At the r²SCAN ΔSCF level, the O atom (of those within 4 Å) whose 1s level changes most at an O vacancy holding one H (charge +1) in amorphous InGaZnO4 (cooled at 270 K/ps) (remark: not checked against measurements; a learned potential made the glass; some sites include a lasting rearrangement of the glass) shows a 1σ width of the O 1s core-level shift (CLS) distribution for 24 sites of 0.41 eV.